{"formula": "antiperovskite InTi3N", "xc": "PBEsol", "magnetic moment per atom [μB/atom]": 0.00}
{"formula": "Sr2Ni3", "sg": "Cmce", "xc": "r2SCAN", "magnetic moment per atom [μB/atom]": 0.00}
{"formula": "orthorhombic TiZnN2", "sg": "Pna21", "xc": "HSE06", "magnetic moment per atom [μB/atom]": 0.00}
{"formula": "monoclinic Ag4Pt3", "sg": "C2/m", "xc": "r2SCAN", "magnetic moment per atom [μB/atom]": 0.00}
{"formula": "tetragonal BeZn2CaO4", "sg": "I-42m", "xc": "r2SCAN", "magnetic moment per atom [μB/atom]": 0.00}
{"formula": "orthorhombic CuBa2F6", "sg": "Cmce", "xc": "r2SCAN+U", "remark": "the magnetic order is undecided", "magnetic moment per atom [μB/atom]": 0.11}
{"formula": "tetragonal TaTiSe", "sg": "P4/nmm", "xc": "r2SCAN", "magnetic moment per atom [μB/atom]": 0.00}
{"formula": "trigonal Sr3Ga3Ge2TaO14", "sg": "P321", "xc": "r2SCAN", "magnetic moment per atom [μB/atom]": 0.00}
{"formula": "orthorhombic Mn2Ge", "sg": "Fmmm", "xc": "r2SCAN", "magnetic moment per atom [μB/atom]": 0.00}
{"formula": "cubic Cu4SO4Te", "sg": "P213", "xc": "MS2", "magnetic moment per atom [μB/atom]": 0.00}
{"formula": "rock-salt MgSe", "sg": "Fm-3m", "xc": "HSE06+D3", "magnetic moment per atom [μB/atom]": 0.00}
{"formula": "monoclinic SnGa4O8", "sg": "C2/m", "xc": "r2SCAN+rVV10", "magnetic moment per atom [μB/atom]": 0.00}
{"formula": "Y3RuGe2", "sg": "Pnma", "xc": "PBEsol", "magnetic moment per atom [μB/atom]": 0.00}
{"formula": "tetragonal Nb3Te2", "sg": "I4/mmm", "xc": "optB86b-vdW", "magnetic moment per atom [μB/atom]": 0.00}
{"formula": "monoclinic GaInPt2", "sg": "P21/m", "xc": "r2SCAN", "magnetic moment per atom [μB/atom]": 0.00}
{"formula": "rhombohedral Sr2NI", "sg": "R-3m", "xc": "r2SCAN+rVV10", "magnetic moment per atom [μB/atom]": 0.00}